Q: What does PBEsol+SOC give for GdIr2Ga2 (space group I4/mmm, #139) (under uniaxial strain of -1% in the [001] direction)?
A: The electronic DOS in a window of about ±0.2 eV centered on the Fermi energy is 0.543 states/eV per atom, the largest atomic spin magnetic moment is 6.763 Bohr magnetons and the maximum magnitude of the site-projected orbital moment is 0.038 Bohr magnetons.

Task: estimate the r2SCAN result for Tl2PdCl3Br (space group Amm2) (-0.8% uniaxial strain along [001]).
Answer: lattice parameter along the a axis 4.245 angstrom, lattice constant b 10.48 angstrom, unit-cell parameter c 9.979 angstrom, mass per unit volume 5.248 g/cm^3, ⟨dNN⟩ 2.614 angstrom and shortest Cl nearest-neighbour distance 2.317 angstrom